Simulation summary

Formula & Space group & Case & Theory & Remark & Result \\
\hline
LiNbIrAl & F-43m & - & HISS & - & theoretical smallest direct gap 1.897 eV \\
Pd8AuIn2 & C2/m & (110) surface, 7.7 Å film & HISS & doubtful: it includes the strain energy of another functional's geometry & surface energy 1.44 J/m2 \\
monoclinic Hf$_3$Cu$_2$Al$_7$ & C2/m, monoclinic & silver substitutional on copper, 1 in 6 & DFT-PBEsol & - & density of states within about 0.4 eV of the Fermi level 0.360 states/eV per atom \\
monoclinic Cu$_2$GeSeS$_2$ & Cc, monoclinic & - & r2SCAN+D3(BJ)-ATM & - & energy of mixing from Cu2GeSe3 and Cu2GeS3 in the Cc structure 11.09 meV/atom \\
cubic Sc$_4$C$_3$ & I$\bar{4}$3d, cubic & - & DFT-PBEsol & - & shear modulus (Hill average) 75.35 GPa; Young's modulus (Hill average) 187.9 GPa; elastic constant C11 240.9 GPa; elastic constant C12 65.31 GPa; elastic constant C44 68.03 GPa; Poisson's ratio (Hill average) 0.247 \\
rhombohedral FePtNi$_5$ & R3m, rhombohedral & cobalt substitutional on nickel (site 3 of 5), 5% Co & DFT-PBEsol & - & density of states within about 0.4 eV of the Fermi level 1.282 states/eV per atom; spin polarisation near the Fermi level -59.75 %; net spin moment of the cell 25.82 μB; largest spin moment on one atom 2.622 μB \\
alpha-tellurium dioxide & P4$_1$2$_1$2, tetragonal & tungsten substitutional on tellurium, 1 in 8 & r2SCAN+rVV10 & doubtful: it includes the strain energy of another functional's geometry & substitution energy -0.92 eV \\
GaB2 & P6/mmm & - & DFT-PBEsol & - & volume 9.3 Å³/atom \\